DFT results

Ir(cyclo[CH2CH2CHCHCH2CHCHCH])Cp adsorbed on Ir(100) by rev-vdW-DF2 (remark: an adsorbate's ring lies on the surface, and has nearly left its metal) => shortest bond from adsorbate Ir to surface Ir 2.51 Å, shortest bond from adsorbate C to surface Ir 2.12 Å, longest C-C bond length within the adsorbate 1.53 Å, longest Ir-C bond length within the adsorbate 2.10 Å